DFT results

Formula; Space group; Method; Stiffness coefficient c11 [GPa]; Stiffness coefficient c12 [GPa]; Stiffness coefficient c13 [GPa]; Stiffness coefficient c22 [GPa]; Stiffness coefficient c23 [GPa]; Stiffness coefficient c33 [GPa]
monoclinic La3Mg7Al4; No. 12; r²SCAN; 108; 24.0; 13.2; 98.4; 42.1; 79.9